First-principles data

When substitutional Te solute on the Ru site at a coherent (111) twin boundary in Ru (space group No. 225) is calculated with DFT (r2SCAN) (remark: not checked against measurements; the reference site may not be converged), the ΔE_seg (site adjacent to the fault plane, nearest position, negative = segregation favored) is 0.457 eV and the segregation energy at the lowest-energy site near the fault (negative = bound) is 0.009 eV.

We ran DFT (r2SCAN) on Ag substituting for W at the unstable stacking fault for 1/2[11-1] slip on (112) in W (space group No. 229) (remark: not checked against measurements; the reference site may not be converged) and found that its ΔE_seg (site adjacent to the fault plane, nearest position, negative = segregation favored) is -1.191 eV.

We ran DFT (r2SCAN) on substitutional V solute on the Ti site at the (0001) deformation fault (I2) in Ti (space group No. 194) (remark: not checked against measurements; an electronic state is unsure; this method probably overstates the magnetism) and found that its ΔE_seg (site adjacent to the fault plane, nearest position, negative = segregation favored) is -0.194 eV.

When Au-site W at the (111) ISF in Au (space group No. 225) is calculated with DFT (r2SCAN) (remark: not checked against measurements), the ΔE_seg (site adjacent to the fault plane, nearest position, negative = segregation favored) is 0.107 eV and the segregation energy at the lowest-energy site near the fault (negative = bound) is 0.010 eV.

We ran PBEsol on r2SCAN geometries on boron interstitial at an intrinsic-type stacking fault with (111) fault plane in Cu (space group No. 225) (remark: not checked against measurements) and found that its E_seg at the most favorable fault site, negative for attraction to the fault is -0.144 eV.

When substitutional Mn solute on the Ga site at a coherent (111) twin boundary in GaAs (space group No. 216) (a rotation twin, charge -1) is calculated with PBEsol on r2SCAN geometries (remark: not checked against measurements), the dopant segregation energy at the site closest to the fault plane, taken from the side of the polar fault with the lower dopant energy, negative values meaning segregation is favored is -0.017 eV.

When substitutional Mn at a lattice site 2.3 Å below the stepped Mo(321) surface is calculated with BEEF-vdW on rescaled rev-vdW-DF2 geometries (remark: the same calculation in rev-vdW-DF2 missed its lab check on pure metals; reference state: its moment differs between functionals, so its structure may too), the impurity segregation energy, E(this site) − E(same site type 4.0 Å deep) is -0.03 eV.

We ran PBEsol on r2SCAN geometries on Ti on In's site at the antiphase boundary on (110) in InAs (space group F-43m) (after sliding sideways from the ideal structure, charge +1) (remark: not checked against measurements; the reference site may not be converged) and found that its ΔE_seg (site adjacent to the fault plane, nearest position, negative = segregation favored) is 0.688 eV and its segregation energy at the lowest-energy site near the fault (negative = bound) is 0.024 eV.

We ran r2SCAN (VASP) on Ge-site Al at the (111) ISF in Ge (space group No. 227) (charge -1) (remark: not checked against measurements) and found that its ΔE_seg (site adjacent to the fault plane, nearest position, negative = segregation favored) is 0.003 eV and its segregation energy at the lowest-energy site near the fault (negative = bound) is -0.003 eV.

We ran DFT (r2SCAN) on carbon on a phosphorus site at an antiphase domain boundary lying on (110) in InP (space group No. 216) (after sliding sideways from the ideal structure, charge -1) (remark: not checked against measurements; the reference site may not be converged) and found that its ΔE_seg (site adjacent to the fault plane, nearest position, negative = segregation favored) is -0.183 eV.

When one Cl atom filling a single Ti vacancy 0.2 Å beneath the Si/Ti-terminated (0001) facet of Ti5Si3 (Cl relaxes off the site) is calculated with r2SCAN+rVV10 on rescaled rev-vdW-DF2 geometries (remark: the same calculation in rev-vdW-DF2 missed its lab check on pure metals; the slab may have a lower magnetic state; reference state: not fully relaxed), the impurity segregation energy, E(this site) − E(same site type 5.1 Å deep) is -2.68 eV.

We ran RPBE on r2SCAN geometries on Zr on Ir's site at the antiphase boundary on (110) in IrAl (space group Pm-3m) (with a shift of 1/2[1-11], after sliding sideways from the ideal structure) (remark: not checked against measurements) and found that its ΔE_seg (site adjacent to the fault plane, nearest position, negative = segregation favored) is -1.488 eV.

When interstitial K at the intrinsic stacking fault on (111) in Si (space group Fd-3m) (charge +1) is calculated with r2SCAN (VASP) (remark: not checked against measurements), the E_seg at the most favorable fault site, negative for attraction to the fault is -1.604 eV.

We ran DFT (r2SCAN) on Rh-site La at the (111) ISF in Rh (space group No. 225) (remark: not checked against measurements) and found that its ΔE_seg (site adjacent to the fault plane, nearest position, negative = segregation favored) is -0.265 eV.

When substitutional S on the Si site at the (4,1) stacking fault on the (0001) plane in SiC (space group No. 186) (4H polytype, Zhdanov numbers counted towards the Si face, charge 0) is calculated with HSE06 on r2SCAN geometries (VASP) (remark: not checked against measurements; a lower structure may be missing), the segregation energy at the site closest to the fault plane (relative to the bulk cubic site, negative if bound) is -0.094 eV.

We ran PBEsol on r2SCAN geometries on substitutional Hf solute on the Al site at a coherent (111) twin boundary in Al3Sc (space group No. 221) (remark: not checked against measurements) and found that its ΔE_seg (site adjacent to the fault plane, nearest position, negative = segregation favored) is 0.028 eV and its segregation energy at the lowest-energy site near the fault (negative = bound) is -0.092 eV.

When substitutional Al solute on the Pt site at a coherent (111) twin boundary in Pt (space group No. 225) is calculated with RPBE on r2SCAN geometries (remark: not checked against measurements), the ΔE_seg (site adjacent to the fault plane, nearest position, negative = segregation favored) is 0.015 eV and the segregation energy at the lowest-energy site near the fault (negative = bound) is -0.017 eV.

We ran rev-vdW-DF2 on a single Ge-for-Rh substitution 0.5 Å deep in Si-terminated RhSi(011) (MnP prototype) (axes b < a < c, Ge relaxes off the site) (remark: this method missed its lab check on pure metals; metastable, as the impurity lies lower away from the site; reference state: a whole plane shifted sideways, so it may depend on the slab's size; reference state: metastable, as a structure with a displaced host atom lies lower) and found that its impurity segregation energy, E(this site) − E(same site type 3.3 Å deep) is -1.19 eV.

We ran HSE06 on r2SCAN geometries (VASP) on In-site Ti at the (111) ISF in InSb (space group No. 216) (charge +1) (remark: not checked against measurements; uncertain by about 0.005 eV from the potential step across the fault) and found that its dopant segregation energy at the site closest to the fault plane, taken from the side of the polar fault with the lower dopant energy, negative values meaning segregation is favored is -0.068 eV.

We ran PBEsol on r2SCAN geometries on N-site Ge at the (111) ISF in BN (space group No. 216) (charge -1) (remark: not checked against measurements) and found that its dopant segregation energy at the site closest to the fault plane, taken from the side of the polar fault with the lower dopant energy, negative values meaning segregation is favored is -0.255 eV.

When Co on Mo's site at the stacking fault on (110) in MoSi2 (space group I4/mmm) (with a shift of 1/4[1-11]) is calculated with PBEsol on r2SCAN geometries (remark: not checked against measurements; this method finds another magnetic state), the ΔE_seg (site adjacent to the fault plane, nearest position, negative = segregation favored) is 0.191 eV and the segregation energy at the lowest-energy site near the fault (negative = bound) is 0.023 eV.

We ran BEEF-vdW on rescaled rev-vdW-DF2 geometries on one F atom filling a single Si vacancy 3.0 Å beneath the Co/Si-terminated (100) facet of CoSi (F relaxes off the site) (remark: the same calculation in rev-vdW-DF2 missed its lab check on pure metals) and found that its impurity segregation energy, E(this site) − E(same site type 4.4 Å deep) is -0.21 eV.

We ran PBEsol on rescaled r2SCAN geometries (VASP) on N on Sb's site at the antiphase boundary on (110) in GaSb (space group F-43m) (charge 0) (remark: not checked against measurements) and found that its ΔE_seg (site adjacent to the fault plane, nearest position, negative = segregation favored) is 0.297 eV and its segregation energy at the lowest-energy site near the fault (negative = bound) is -0.066 eV.

When Ca on Al's site at the inversion domain boundary of the type IDB* on (10-10) in AlN (space group P63mc) (charge -1) is calculated with DFT (r2SCAN) (remark: not checked against measurements), the ΔE_seg (site adjacent to the fault plane, nearest position, negative = segregation favored) is -0.128 eV.

We ran PBEsol on rescaled r2SCAN geometries (VASP) on germanium on a gallium site at an antiphase domain boundary lying on (110) in GaP (space group No. 216) (after sliding sideways from the ideal structure, charge +1) (remark: not checked against measurements; the reference site may not be converged) and found that its ΔE_seg (site adjacent to the fault plane, nearest position, negative = segregation favored) is -0.340 eV.

We ran DFT (r2SCAN) on substitutional Mn solute on the B site at a coherent (111) twin boundary in BP (space group No. 216) (a rotation twin, charge -1) (remark: not checked against measurements; the charge may not stay on the guest; the guest's magnetic state differs between sites) and found that its dopant segregation energy at the site closest to the fault plane, taken from the side of the polar fault with the lower dopant energy, negative values meaning segregation is favored is -0.311 eV.

We ran DFT (r2SCAN) on Mg substituting for Ta at the unstable stacking fault for 1/2[1-11] slip on (110) in Ta (space group No. 229) (remark: not checked against measurements) and found that its ΔE_seg (site adjacent to the fault plane, nearest position, negative = segregation favored) is -0.114 eV and its Δγ per 1% of sites (dilute random solution estimate) is -2.6 mJ/m².

When platinum on an aluminum site at an antiphase domain boundary lying on (112) in RuAl (space group No. 221) (with a shift of 1/2[11-1], after sliding sideways from the ideal structure) is calculated with DFT (r2SCAN) (remark: not checked against measurements; may be too low, as whole planes slid), the ΔE_seg (site adjacent to the fault plane, nearest position, negative = segregation favored) is -1.199 eV.

We ran DFT (r2SCAN) on substitutional Br solute on the Se site at a coherent (111) twin boundary in ZnSe (space group No. 216) (a rotation twin, charge +1) (remark: not checked against measurements) and found that its dopant segregation energy at the site closest to the fault plane, taken from the side of the polar fault with the lower dopant energy, negative values meaning segregation is favored is -0.013 eV.

When N-site S at the (111) ISF in GaN (space group No. 216) (charge +1) is calculated with HSE06 on r2SCAN geometries (remark: not checked against measurements), the dopant segregation energy at the site closest to the fault plane, taken from the side of the polar fault with the lower dopant energy, negative values meaning segregation is favored is 0.181 eV and the minimum segregation energy over sites near the planar fault, for the side of the polar fault on which the defect has the lower energy, negative if bound to the fault is -0.034 eV.

When Ta on Ti's site at the coherent twin boundary through the cations on (111) in TiN (space group Fm-3m) is calculated with PBEsol on r2SCAN geometries (remark: not checked against measurements), the ΔE_seg (site adjacent to the fault plane, nearest position, negative = segregation favored) is -0.491 eV.

When substitutional O solute on the Te site at a coherent (111) twin boundary in CdTe (space group No. 216) (a rotation twin, charge 0) is calculated with HSE06 on r2SCAN geometries (remark: not checked against measurements), the ΔE_seg (site adjacent to the fault plane, nearest position, negative = segregation favored) is -0.018 eV.